According to r2SCAN+D4, the (102) facet of triclinic Ag₄Ta₇SbF₄₈ in P1 has a γ_surf of 0.17 J m-2.

At the evGW0 from r2SCAN level, alpha-quartz-type GaAsO4 in P3121 shows a minimum vertical QP gap in eigenvalue-only self-consistent GW with fixed W (evGW0) of 7.16 eV.

At the r2SCAN+rVV10 level, rhombohedral HfTe in R3̄m shows a ΔHf of -0.41 eV/atom.

According to DFT-r2SCAN, the (011̄2) facet of rhombohedral CaNi₃ in R3̄m has a γ_surf of 1.51 J m-2.

According to DFT-r2SCAN, hexagonal Nb₃VSe₆ in P6₃22 has a shear modulus G of 62 GPa and a Young's modulus (Y) of 149 GPa.

According to r2SCAN+rVV10, the (010) facet of monoclinic Sc₃ZrO in Cm has a γ_surf of 1.68 J m-2.

According to DFT-HSE06, tetragonal NaAg₄F₅ in I4/mmm has a calculated VBM–CBM gap of 1.54 eV.

At the DFT-r2SCAN level, YAl7N8 in Cm shows a ρ_calc of 3.59 g/cm3, a ΔE vs. competing phases of 152 meV/atom and an E_coh of 5.74 eV/atom.